Simulation summary

1. Ba3Y4O9 in R32, (01-12) face: r²SCAN ionization energy 4.13 eV
2. palladium silicide (10-10) [P-62m]/Ag2GeS3 (100) [Cmc21] contact: r²SCAN+rVV10 with HSE06 band edges (remark: this method failed a lab check: a barrier's change between two metals on one substrate) φ_Bn 0.529 eV, φ_Bp 1.09 eV